crystal	symmetry	theory	absorption cross section per unit volume of a small sphere in water from 400 to 700 nm [μm²/μm³]	absorption cross section per unit volume of a small sphere in water from 700 to 1350 nm [μm²/μm³]
Au3GaAl2	P21/m	r²SCAN	11	4.0